DFT results

Formula  Symmetry  Theory  Density of states N(E) averaged over approximately E_F ± 0.4 eV [states/eV per atom]  Spin polarization near the Fermi level [%]  Largest on-site spin moment [μ_B]
orthorhombic PdCo₃GeSi  Pmma  GGA-PBE  0.921  -21.52  1.104